Computed values

| compound | symmetry | theory | result |
|---|---|---|---|
| TlVTeO₆ | Cc, No. 9 | r2SCAN+U | modulus of rigidity 74 GPa; Young's modulus of elasticity 182 GPa |
| VO₂ | Pmma, No. 51 | Meep, on r2SCAN+U with the gap of HSE06 | wire-grid polarisation extinction ratio for 365 nm light 8.7 dB; TM transmittance of the wire-grid polarizer at 365 nm 82 % |